Calculations on Sc<sub>4</sub>Te<sub>3</sub>S<sub>9</sub> (Cm) with PET-OMAD-S (machine-learned potential) (remark: doubtful: it includes the strain energy of another functional's geometry) yield a mixing enthalpy with respect to Cmcm ScTe<sub>3</sub> and Cmcm ScS<sub>3</sub> of -44.97 meV per atom.

Calculations on ScTeS<sub>2</sub> (P2<sub>1</sub>/m) with r2SCAN+D3(BJ) yield a mixing enthalpy with respect to Cmcm ScTe<sub>3</sub> and Cmcm ScS<sub>3</sub> of -86.32 meV per atom.